First-principles data

Calculations on β-K$_{2}$CO$_{3}$ with DFT-HSE06 yield an optical permittivity ε$_{opt}$ of 2.20, a lowest zone-center optical phonon frequency of 65 1/cm and a maximum phonon frequency ω$_{max}$ at Γ (with NAC) of 1554 1/cm.

Calculations on Cs2SiF6 (Fm-3m) with DFT-r2SCAN yield an optical permittivity ε$_{opt}$ of 1.97, a lowest zone-center optical phonon frequency of 66 1/cm and a maximum phonon frequency ω$_{max}$ at Γ (with NAC) of 772 1/cm.